DFT results

formula  space group  functional  remark  calculated band gap [eV]
YNiBi  P63/mmc  HSE06  -  0.00
Hg₄MgSTe₄  I4̄m2  r²SCAN  doubtful: the gap is so narrow that the bands may be crossed or inverted  0.12